formula  space group  functional  result
trigonal Sc3Ni2Ir  P-3m1, trigonal  r²SCAN  N_3d(EF) of Sc in states/(eV·Sc atom) 0.42; N_3d(EF) of Ni in states/(eV·Ni atom) 0.52; N_5d(EF) of Ir in states/(eV·Ir atom) 0.27
orthorhombic ScWB4  Immm, orthorhombic  r²SCAN  N_3d(EF) of Sc in states/(eV·Sc atom) 0.23; N_5d(EF) of W in states/(eV·W atom) 0.95; N_2p(EF) of B in states/(eV·B atom) 0.10
hexagonal CaLaNi8B2  P6/mmm, hexagonal  r²SCAN  N_3d(EF) of Ca in states/(eV·Ca atom) 0.092; N_5d(EF) of La in states/(eV·La atom) 0.18; N_4f(EF) of La in states/(eV·La atom) 0.036; N_3d(EF) of Ni in states/(eV·Ni atom) 0.29; N_2p(EF) of B in states/(eV·B atom) 0.15
trigonal LaAu2ZnAl2  P-3m1, trigonal  r²SCAN  N_5d(EF) of La in states/(eV·La atom) 1.34; N_4f(EF) of La in states/(eV·La atom) 0.078; N_5d(EF) of Au in states/(eV·Au atom) 0.11; N_3d(EF) of Zn in states/(eV·Zn atom) 0.011; N_3p(EF) of Al in states/(eV·Al atom) 0.45
Pt2PdAl  Fmmm  r²SCAN  N_5d(EF) of Pt in states/(eV·Pt atom) 0.56; N_4d(EF) of Pd in states/(eV·Pd atom) 0.57; N_3p(EF) of Al in states/(eV·Al atom) 0.12
tetragonal TiTa4Nb4  I4/mmm, tetragonal  r²SCAN  N_3d(EF) of Ti in states/(eV·Ti atom) 1.42; N_5d(EF) of Ta in states/(eV·Ta atom) 1.12; N_4d(EF) of Nb in states/(eV·Nb atom) 1.05
tetragonal ZrTi2Fe3  P4/mmm, tetragonal  r²SCAN  N_4d(EF) of Zr in states/(eV·Zr atom) 0.41; N_3d(EF) of Ti in states/(eV·Ti atom) 0.48; N_3d(EF) of Fe in states/(eV·Fe atom) 0.80
tetragonal Sc2CoPd  P4/mmm, tetragonal  r²SCAN  N_3d(EF) of Sc in states/(eV·Sc atom) 0.41; N_3d(EF) of Co in states/(eV·Co atom) 0.14; N_4d(EF) of Pd in states/(eV·Pd atom) 0.11